Formula, Space group, Method, Result, experiment
chalcopyrite-type CuPN2, -, "r²SCAN+rVV10 with the gap of HSE06, with independent particles", imaginary refractive index k of the film at 193 nm 0.94; optical constant n of the film at a wavelength of 193 nm 2.62, -
CdSiN2 (010) surface, Pna2_1, r²SCAN+rVV10, surface energy per unit area 2.16 J/m^2, -
CuGa2AsTe2, I-4m2, r²SCAN+rVV10, formation energy from the elements -0.34 eV atom⁻¹, -
Na2Se2, P63/mmc, HSE, "calculated smallest direct band-gap energy E_g,dir 1.42 eV", -
monoclinic zinc molybdate, -, r²SCAN, density ρ 5.72 g/cm^3; decomposition energy (negative if stable) -26 meV per atom; cohesive energy 5.06 eV atom⁻¹, ZnMoO4 (P-1): density 4.34 g/cm³
Ti2Co, Fd-3m, r²SCAN, mean atomic volume 14.6 Å³ per atom, -
BaCdBi2 (102) surface, I4/mmm, r²SCAN, surface energy per unit area 0.46 J/m^2, -
Sc2InO, P6_3/mmc, r²SCAN, elastic shear modulus 75 GPa; Young's modulus (Y) 183 GPa, -